Calculated properties

r2SCAN+rVV10 gives zinc-blende beryllium selenide in F-43m an electrons' distance to the next band at their edge of 1.59 eV, a holes' least distance to the next band, among the states near their edge of 0.00 eV, a hole mass in the lightest direction of 0.55 mₑ, a hole mass in the heaviest direction of 0.55 mₑ, a distance from the holes' edge to the other spin's of 0.00 eV and a holes' distance to the next band at their edge of 0.00 eV.
r2SCAN+rVV10 gives CdClF in R-3m an electrons' distance to the next band at their edge of 2.35 eV, a holes' least distance to the next band, among the states near their edge of 0.00 eV, a hole mass in the lightest direction of 2.21 mₑ, a hole mass in the heaviest direction of 18.62 mₑ, a distance from the holes' edge to the other spin's of 0.00 eV and a holes' distance to the next band at their edge of 0.00 eV.
r2SCAN meta-GGA predicts that orthorhombic perovskite strontium hafnate in Pnma has an electrons' distance to the next band at their edge of 0.04 eV, a holes' least distance to the next band, among the states near their edge of 0.00 eV, a hole mass in the lightest direction of 3.19 mₑ, a hole mass in the heaviest direction of 4.07 mₑ, a distance from the holes' edge to the other spin's of 0.00 eV and a holes' distance to the next band at their edge of 0.04 eV.
a calculation of effective masses (r2SCAN on HSE06's structure, without spin-orbit coupling) predicts that RbCO2N4 in P-1 has an electrons' distance to the next band at their edge of 1.00 eV, a holes' least distance to the next band, among the states near their edge of 0.36 eV, a hole mass in the lightest direction of 9.36 mₑ, a distance from the holes' edge to the other spin's of 0.00 eV and a holes' distance to the next band at their edge of 0.41 eV.
r2SCAN meta-GGA predicts that CaGe4O9 in P321 has an electrons' distance to the next band at their edge of 1.97 eV, a holes' least distance to the next band, among the states near their edge of 0.00 eV, a hole mass in the lightest direction of 6.55 mₑ, a hole mass in the heaviest direction of 19.48 mₑ, a distance from the holes' edge to the other spin's of 0.00 eV and a holes' distance to the next band at their edge of 0.13 eV.
r2SCAN meta-GGA predicts that Al4CON2 in I-42m has an electrons' distance to the next band at their edge of 0.60 eV, a holes' least distance to the next band, among the states near their edge of 0.48 eV, a hole mass in the lightest direction of 0.67 mₑ, a hole mass in the heaviest direction of 1.46 mₑ, a distance from the holes' edge to the other spin's of 0.00 eV and a holes' distance to the next band at their edge of 0.67 eV.